Q: What does ωB97M-V//ωB97X-D3(BJ) give for the splitting of a free GeF2 molecule into neutral GeF and F fragments (remark: not checked against measurements)?
A: The energy required to break the bond at T = 0 K is 5.64 eV.

Task: estimate the r2SCAN+rVV10 result for the etch step (*Si)(*SiH)2SiH + HBr(g) → (*Si)(*SiH)SiHBr + *SiH2 (HBr breaking the Si-Si chain bond) on hydrogen-terminated silicon (110) with one Si-H bond per top-layer atom (1.25 nm² cell).
Answer: length of the new silicon–bromine bond in the reaction product 2.26 Å and length of the new silicon–hydrogen bond in the reaction product 1.49 Å

Task: estimate the transition-state theory on optB88-vdW//r2SCAN+rVV10 (no better than guessing on published processes) result for the initial uptake of tetrakis(tert-butoxo)hafnium after the inhibitor aniline (100 Pa; a layer with a one-molecule gap in each cell wherever it stays) on clean Cu(111) vs. a-Si3N4 bearing 4.3 NH2/nm² and 4.3 NH/nm² (precursor at 10 Pa) (remark: r2SCAN+rVV10 missed its lab check on sticking probabilities; first steps on ideal surfaces, not a film's selectivity; one patch of a glass that a learned potential made; the limits are for a further step that takes 1 s or no time; the slab has a lower form; this approach missed its lab check on selectivity; uptake on Cu(111) is rough).
Answer: lower bound on log10 of the ratio of uptake rates, Cu(111) to Si3N4, at 250 °C -3.7, lower bound on log10 of the ratio of uptake rates, Cu(111) to Si3N4, at 350 °C -4.7, upper limit of log10 of the uptake rate on Cu(111) over that on Si3N4 at 250 °C -0.7 and upper limit of log10 of the uptake rate on Cu(111) over that on Si3N4 at 350 °C -0.3

Q: What does optB88-vdW//rev-vdW-DF2 give for Al(N(CH3)2)3Cl* → Al(N(CH3)2)3* + Cl* on the Al-terminated Al3Ti(110) surface (remark: the same calculation in rev-vdW-DF2 missed its lab check)?
A: The activation energy from the adsorbed reactant is 0.85 eV.

Q: What does r2SCAN+rVV10 give for HNEtMe adsorbed on hydroxylated monoclinic HfO2(-111), with 2.3 terminal OH and 2.3 bridging OH per nm² (coverage 0.76 per nm², intact)?
A: The E_def(surface) is 0.29 eV, the adsorbate deformation energy is 0.11 eV, the adsorbate-slab interaction energy, excluding deformation energies is -1.94 eV and the ΔEc,nl on adsorption (nonlocal dispersion term) is -0.41 eV.

Q: What does r2SCAN+rVV10 with HSE06 band edges give for O on Sb's site in zinc-blende InSb [F-43m] (in the growth that favours it most, with chemical potentials relative to the elements of -3.19 eV for O and -0.41 eV for Sb) (remark: an unsure finite-size correction; not checked against measurements)?
A: The E_f(q = -1, EF = E_VBM) is 2.86 eV.

Task: estimate the r²SCAN result for a vacancy on an O site in a stack of m-ZrO2(010) with TiN(001) electrodes on both sides (6.5 Å from the electrode's outer plane at interface 2, in the monoclinic ZrO2, at a site bonded to 3 Zr, 9.2×10¹³ per cm²) (remark: one site in one model).
Answer: defect charge state with EF aligned to the electrode Fermi level 0.00 e, number of electrons donated to the metal gate by the defect, Bader partitioning -0.01 and shortest Zr-Zr distance across the vacancy 3.33 Å

Task: estimate the PBEsol on rescaled r2SCAN geometries result for O migration by the interstitial mechanism in TaN [P-6m2] (remark: not checked against measurements; a lower path may have been missed).
Answer: diffusion barrier along [001] without ZPE correction 3.55 eV and migration energy Em along [001] including r2SCAN ZPE 3.51 eV